DFT results

## hydroxyl-covered anatase TiO2(001) with a terminal OH density of 4.7 × 10¹⁴ cm⁻², O atom (in Cl2HOTi; bonded to H and Ti, and to Ti of the surface) of the adsorbed product of the step O-TiCl3* + H2O → O-TiCl2(OH)* + HCl (earlier: TiCl4 binds at O-H and loses Cl as HCl), coverage 0.78 × 10¹⁴ cm⁻²
PBEsol ΔSCF on r2SCAN+rVV10 geometries results
remark: not checked against measurements; the real surface's full reconstruction is left out; the product may have lower forms
O 1s CLS relative to O coordinated to 2 H in an isolated H2O molecule: -2.36 eV